First-principles data

At the r2SCAN + spin-orbit coupling level, RbTlGeSeS2 (C2/m) shows a valence-band spin splitting of 0.00 meV, a spin-splitting coefficient αVB of 0.00 eV Å, a spin-splitting energy ΔE (CB) of 0.00 meV and a conduction band spin splitting parameter αc of 0.00 eV Å.
At the r2SCAN + spin-orbit coupling level, Al4SnO7 (Pmn21) shows a valence-band spin splitting of 0.00 meV, a spin-splitting energy ΔE (CB) of 6 meV and a conduction band spin splitting parameter αc of 0.15 eV Å.
According to r2SCAN + spin-orbit coupling, Sr2AlSbTe5 (Cmc21) has a valence-band spin splitting of 39 meV and a spin-splitting energy ΔE (CB) of 17 meV.
According to r2SCAN + spin-orbit coupling, Hg3O2Cl2 (P21/c, No. 14) has a valence-band spin splitting of 0.00 meV, a spin-splitting coefficient αVB of 0.00 eV Å, a spin-splitting energy ΔE (CB) of 0.00 meV and a conduction band spin splitting parameter αc of 0.00 eV Å.
At the r2SCAN + spin-orbit coupling level, CeCdCl6 (C2/m, No. 12) shows a valence-band spin splitting of 0.00 meV, a spin-splitting coefficient αVB of 0.00 eV Å, a spin-splitting energy ΔE (CB) of 0.00 meV and a conduction band spin splitting parameter αc of 0.00 eV Å.
According to r2SCAN + spin-orbit coupling, C13H9ClN4OS (P-1, No. 2) has a valence-band spin splitting of 0.00 meV, a spin-splitting coefficient αVB of 0.00 eV Å, a spin-splitting energy ΔE (CB) of 0.00 meV and a conduction band spin splitting parameter αc of 0.00 eV Å.
At the r2SCAN + spin-orbit coupling level, SrPa2S6 (P-31m, No. 162) shows a valence-band spin splitting of 0.00 meV, a spin-splitting coefficient αVB of 0.00 eV Å, a spin-splitting energy ΔE (CB) of 0.00 meV and a conduction band spin splitting parameter αc of 0.00 eV Å.
According to r2SCAN + spin-orbit coupling, La2SiO4I2 (P-1, No. 2) has a valence-band spin splitting of 0.00 meV, a spin-splitting coefficient αVB of 0.00 eV Å, a spin-splitting energy ΔE (CB) of 0.00 meV and a conduction band spin splitting parameter αc of 0.00 eV Å.
At the r2SCAN + spin-orbit coupling level, C8H8Ag2N6O11Zn (P-1, No. 2) shows a valence-band spin splitting of 0.00 meV, a spin-splitting coefficient αVB of 0.00 eV Å, a spin-splitting energy ΔE (CB) of 0.00 meV and a conduction band spin splitting parameter αc of 0.00 eV Å.
According to r2SCAN + spin-orbit coupling, CsPa(AsO4)2 (P-3m1, No. 164) has a valence-band spin splitting of 0.00 meV, a spin-splitting coefficient αVB of 0.00 eV Å, a spin-splitting energy ΔE (CB) of 0.00 meV and a conduction band spin splitting parameter αc of 0.00 eV Å.
At the r2SCAN + spin-orbit coupling level, Ba2HfTiO6 (Fm-3m, No. 225) shows a valence-band spin splitting of 0.00 meV, a spin-splitting coefficient αVB of 0.00 eV Å, a conduction-band split-off energy of 0.079 eV, a spin-splitting energy ΔE (CB) of 0.00 meV and a conduction band spin splitting parameter αc of 0.00 eV Å.
According to r2SCAN + spin-orbit coupling, Na3Li3ZnF8 (R-3m, No. 166) has a valence-band spin splitting of 0.00 meV, a spin-splitting coefficient αVB of 0.00 eV Å, a spin-splitting energy ΔE (CB) of 0.00 meV and a conduction band spin splitting parameter αc of 0.00 eV Å.
According to r2SCAN + spin-orbit coupling, LiUNbO6 (P21/c, No. 14) has a valence-band spin splitting of 0.00 meV, a spin-splitting coefficient αVB of 0.00 eV Å, a spin-splitting energy ΔE (CB) of 0.00 meV and a conduction band spin splitting parameter αc of 0.00 eV Å.
At the r2SCAN + spin-orbit coupling level, C6ON4 (P21/c, No. 14) shows a valence-band spin splitting of 0.00 meV, a spin-splitting coefficient αVB of 0.00 eV Å, a spin-splitting energy ΔE (CB) of 0.00 meV and a conduction band spin splitting parameter αc of 0.00 eV Å.
According to r2SCAN + spin-orbit coupling, MgHfF6 (R-3, No. 148) has a valence-band spin splitting of 0.00 meV, a spin-splitting coefficient αVB of 0.00 eV Å, a spin-splitting energy ΔE (CB) of 0.00 meV and a conduction band spin splitting parameter αc of 0.00 eV Å.
At the r2SCAN + spin-orbit coupling level, NaAsTeO5 (P-1, No. 2) shows a valence-band spin splitting of 0.00 meV, a spin-splitting coefficient αVB of 0.00 eV Å, a spin-splitting energy ΔE (CB) of 0.00 meV and a conduction band spin splitting parameter αc of 0.00 eV Å.
At the r2SCAN + spin-orbit coupling level, BaSrTa2O7 (Immm, No. 71) shows a valence-band spin splitting of 0.00 meV, a spin-splitting coefficient αVB of 0.00 eV Å, a spin-splitting energy ΔE (CB) of 0.00 meV and a conduction band spin splitting parameter αc of 0.00 eV Å.
At the r2SCAN + spin-orbit coupling level, Sc2AlF9 (P-3m1, No. 164) shows a valence-band spin splitting of 0.00 meV, a spin-splitting coefficient αVB of 0.00 eV Å, a spin-splitting energy ΔE (CB) of 0.00 meV and a conduction band spin splitting parameter αc of 0.00 eV Å.
According to r2SCAN + spin-orbit coupling, Cu3Ga3Te4Se2 (Cc) has a valence-band spin splitting of 5 meV, a spin-splitting coefficient αVB of 0.46 eV Å, a spin-splitting energy ΔE (CB) of 0.00 meV and a conduction band spin splitting parameter αc of 0.25 eV Å.
At the r2SCAN + spin-orbit coupling level, Ba2CaO3 (P-3m1, No. 164) shows a valence-band spin splitting of 0.00 meV, a spin-splitting coefficient αVB of 0.00 eV Å, a spin-splitting energy ΔE (CB) of 0.00 meV and a conduction band spin splitting parameter αc of 0.00 eV Å.
At the r2SCAN + spin-orbit coupling level, Na2GaAlS4 (I-4, No. 82) shows a valence-band spin splitting of 0.00 meV and a spin-splitting energy ΔE (CB) of 0.00 meV.
At the r2SCAN + spin-orbit coupling level, CsLi2AcBi2 (P-3m1, No. 164) shows a valence-band spin splitting of 0.00 meV, a spin-splitting coefficient αVB of 0.00 eV Å, a spin-splitting energy ΔE (CB) of 0.00 meV and a conduction band spin splitting parameter αc of 0.00 eV Å.
According to r2SCAN + spin-orbit coupling, Ba2MoO3F4 (Cc) has a valence-band spin splitting of 0.00 meV and a spin-splitting energy ΔE (CB) of 0.00 meV.
At the r2SCAN + spin-orbit coupling level, SrAgSCl (R-3m) shows a valence-band spin splitting of 0.00 meV, a spin-splitting coefficient αVB of 0.00 eV Å, a spin-splitting energy ΔE (CB) of 0.00 meV and a conduction band spin splitting parameter αc of 0.00 eV Å.
At the r2SCAN + spin-orbit coupling level, Ca2(SO3)(SO4) (P-1, No. 2) shows a valence-band spin splitting of 0.00 meV, a spin-splitting coefficient αVB of 0.00 eV Å, a spin-splitting energy ΔE (CB) of 0.00 meV and a conduction band spin splitting parameter αc of 0.00 eV Å.
According to r2SCAN + spin-orbit coupling, C12H34Cl2N2O2 (P-1, No. 2) has a valence-band spin splitting of 0.00 meV, a spin-splitting coefficient αVB of 0.00 eV Å, a spin-splitting energy ΔE (CB) of 0.00 meV and a conduction band spin splitting parameter αc of 0.00 eV Å.
At the r2SCAN + spin-orbit coupling level, RuOsP4 (P2/m, No. 10) shows a valence-band spin splitting of 0.00 meV, a spin-splitting coefficient αVB of 0.00 eV Å, a spin-splitting energy ΔE (CB) of 0.00 meV and a conduction band spin splitting parameter αc of 0.00 eV Å.
At the r2SCAN + spin-orbit coupling level, NaAg2LaCl6 (R-3, No. 148) shows a valence-band spin splitting of 0.00 meV, a spin-splitting coefficient αVB of 0.00 eV Å, a spin-splitting energy ΔE (CB) of 0.00 meV and a conduction band spin splitting parameter αc of 0.00 eV Å.
At the r2SCAN + spin-orbit coupling level, Ba3Sr3As4P2 (P-62m) shows a valence-band spin splitting of 0.00 meV, a spin-splitting coefficient αVB of 0.06 eV Å and a spin-splitting energy ΔE (CB) of 0.00 meV.
At the r2SCAN + spin-orbit coupling level, LiAgO (I4/mmm) shows a valence-band spin splitting of 0.00 meV, a spin-splitting coefficient αVB of 0.00 eV Å, a spin-splitting energy ΔE (CB) of 0.00 meV and a conduction band spin splitting parameter αc of 0.00 eV Å.
At the r2SCAN + spin-orbit coupling level, rubidium tetrafluoroaurate(III) (RbAuF4) (I4/mcm, No. 140) shows a valence-band spin splitting of 0.00 meV, a spin-splitting coefficient αVB of 0.00 eV Å, a spin-splitting energy ΔE (CB) of 0.00 meV and a conduction band spin splitting parameter αc of 0.00 eV Å.
According to r2SCAN + spin-orbit coupling, NaGe3SbTe5 (R3m, No. 160) has a valence-band spin splitting of 77 meV and a spin-splitting energy ΔE (CB) of 0.00 meV.